DFT results

Task: estimate the r2SCAN result for N on P's site next to O on P's site in zinc-blende InP (space group F-43m) (charge +1) (remark: such values missed their lab check, which had only other elements; one k-point can split like atoms by about 0.3 eV).
Answer: initial-state chemical shift of the indium 3d binding energy for one atom 1.6 Å from the centre of the defect, referenced to the perfect lattice 1.15 eV, indium 3d initial-state chemical shift in binding energy, referenced to the perfect lattice and averaged over the 2 atoms in the lower-valued of 2 distinct sets lying 3.1 Å from the centre of the defect 0.47 eV, indium 3d initial-state chemical shift in binding energy, referenced to the perfect lattice and averaged over the 2 atoms in the higher-valued of 2 distinct sets lying 3.1 Å from the centre of the defect 0.65 eV, initial-state chemical shift of the P 2p binding energy with respect to the defect-free host, averaged over 2 atoms located 3.3 Å from the center of the defect 0.30 eV, initial-state chemical shift of the phosphorus 2p binding energy for one atom 3.6 Å from the centre of the defect, referenced to the perfect lattice 0.42 eV and initial-state chemical shift of the indium 3d binding energy for one atom 4.2 Å from the centre of the defect, referenced to the perfect lattice 0.68 eV